rev-vdW-DF2 predicts that SiH3CH3* on iPr-amd-precovered Si-terminated CoSi2(111) (1.3 iPr-amd per nm²) (1.49 nm² cell, iPr-amd: N,N'-diisopropylacetamidinate) (remark: this method missed its lab check on clean surfaces) has an adsorption energy ΔE_ads (exothermic negative) of -0.27 eV.

RPBE-D3//r2SCAN+rVV10 predicts that EtSH adsorbed on Si(100)-(2×1), with one Br on each dimer atom (coverage 0.85 per nm², intact) (remark: not checked against measurements) has an adsorbate binding energy Eb (more negative = stronger binding) of -0.30 eV.

r2SCAN+rVV10//rev-vdW-DF2 gives SiCl4 adsorbed on Si-terminated MnP-type RhSi(011) (axes b < a < c) precovered with 20.2 Rh per nm² (1.58 nm² cell) (remark: the same calculation in rev-vdW-DF2 missed its lab check on clean surfaces) an adsorption energy ΔE_ads (exothermic negative) of -1.08 eV.

optB88-vdW//rev-vdW-DF2 predicts that MoF6 on CO/Mo(110) at a precoverage of 10.7 CO/nm² (A = 1.12 nm²) (remark: the same calculation in rev-vdW-DF2 missed its lab check on clean surfaces) has an adsorption energy ΔE_ads (exothermic negative) of -0.38 eV and an adsorption energy relative to that on the clean surface (positive = destabilized) of 2.43 eV.

optB88-vdW//rev-vdW-DF2 predicts that Si3H8 adsorbed on the F-precovered Si-terminated C54-TiSi2(111) surface (15.4 F/nm²) (A = 1.36 nm²) (remark: the same calculation in rev-vdW-DF2 missed its lab check on clean surfaces; the surface itself rearranges; the layer rearranges into a lower form than its reference; an adsorbed state may be short-lived; it may split as it lands; the layer has a lower arrangement that the search missed; may include a further rebuilding of the surface) has an adsorption energy ΔE_ads (exothermic negative) of -0.47 eV.

optB88-vdW//rev-vdW-DF2 predicts that HI adsorbed on the MeCp-precovered Ru(0001) surface (1.9 MeCp/nm²) (A = 1.59 nm²) (remark: the same calculation in rev-vdW-DF2 missed its lab check on clean surfaces) has an adsorption energy ΔE_ads (exothermic negative) of -0.76 eV.

RPBE-D3//r2SCAN+rVV10 predicts that MeOH adsorbed on AlN(0001), with OH on three in four of the top Al atoms and H2O on the rest (molecular adsorbate, areal density 1.00 nm⁻²) (remark: not checked against measurements; the slab has an unscreened polarization field; the surface is metastable, as it has a lower form) has an adsorbate binding energy Eb (more negative = stronger binding) of -0.65 eV.

r2SCAN+rVV10//rev-vdW-DF2 gives CH3 adsorbed on the Al-terminated (110) face of Al3Ti after preadsorption of 3.6 N(CH3)2 species per nm² (A = 1.4 nm²) (remark: the same calculation in rev-vdW-DF2 missed its lab check on clean surfaces) an adsorption energy ΔE_ads (exothermic negative) of -1.87 eV and an adsorption energy relative to that on the clean surface (positive = destabilized) of -0.11 eV.